DFT results

Task: estimate the PBE result for monoclinic N5 Ti4 (C2/m).
Answer: net magnetization 0.00 μB/atom